Q: What does r²SCAN+D3(BJ) give for GeSbS₃ [R3̄] (in the GeSbSe₃ lattice)?
A: The calculated minimum vertical band gap is 0.993 eV.

Q: What does r²SCAN give for HfTaZn₂ [P4/mmm]?
A: The cell volume per atom is 16.7 Å3/atom.

When Ga0.75Al0.25N (alloy, amorphous) is measured, the optical gap is 4.1 eV (film, from transmission cutoff near 300 nm, UV-visible transmission).
Task: estimate the HSE06 result for ordered Ga₀.₇₅Al₀.₂₅N [R3m] (uniaxial strain ∥ [112̄0]: +1.6%).
Answer: calculated band gap Eg 3.34 eV

Task: estimate the PBEsol result for Hf₃Sc₃Ru₄Ga₂ [I4/mmm].
Answer: enthalpy of formation -0.67 eV atom⁻¹

Task: estimate the HSEsol result for Cs₂KMoBr₃F₃ [Fmm2].
Answer: cell volume per atom 27.8 Å3/atom

Task: estimate the EAM (force field) result for W₃Ta [R3̄m].
Answer: highest zone-center phonon frequency of the computed cell 190.0 cm⁻¹

Task: estimate the SevenNet-0 (machine-learned potential) result for LaAgCdSb2 [P3m1] (+1.5% shear strain between [11-20] and [1-100]).
Answer: lowest optical-branch frequency at the BZ center (negative for an imaginary mode) 44.65 cm⁻¹

Q: What does PBEsol give for MgCu₂GeTe₄ [I4̄2m] (P = 2 GPa) (remark: without LO-TO splitting)?
A: The maximum zone-center phonon frequency (no LO-TO splitting) is 273 cm⁻¹.